We ran LDA on AlCZr2 MAX phase [No. 194] and found that its density of states within about 0.2 eV of the Fermi energy is 0.335 states/eV per atom.